Computed values

formula & space group & functional & remark & result \\
\hline
ThGdTe$_6$ & #6 & r²SCAN+rVV10 & the magnetic order is undecided & maximum on-site magnetic moment 7.04 Bohr magnetons; net magnetization 0.00 T; Fermi-level spin polarization magnitude 0.00 %; E(lowest non-FM order) − E(FM) -1 meV per magnetic atom \\
PtZn$_3$Cd$_8$Te$_{12}$ & #1 & r²SCANh & - & maximum on-site magnetic moment 0.70 Bohr magnetons; net magnetization 0.00 T \\
BiPd$_6$Mn & #123 & r2SCAN & the magnetic order is undecided & maximum on-site magnetic moment 4.24 Bohr magnetons; net magnetization 0.44 T; Fermi-level spin polarization magnitude 19 %; E(lowest non-FM order) − E(FM) 1 meV per magnetic atom \\
Sc$_5$Te & #123 & r²SCAN+rVV10 & the magnetic order is undecided & maximum on-site magnetic moment 0.22 Bohr magnetons; net magnetization 0.03 T; Fermi-level spin polarization magnitude 4 %; E(lowest non-FM order) − E(FM) 2 meV per magnetic atom \\